Computed values

Within HSE, tetragonal CuMg2GaS4 in I-42m, no. 121 is found to have an energy cost of the most favourable interchange of two atoms of different species of 0.32 eV.

LuIrSi in Pnma was studied in r²SCAN, where its rigidity modulus equals 93 GPa and its Young's modulus equals 235 GPa.